crystal  symmetry  theory  remark  mixing energy relative to YNbO4 and YTaO4 in the I-4m2 structure [meV/atom]
ordered YTa0.5Nb0.5O4  #21  MACE-MPA-0+D3(BJ) (machine-learned potential)  doubtful: the cell and its end members may not have kept one structure  -0.524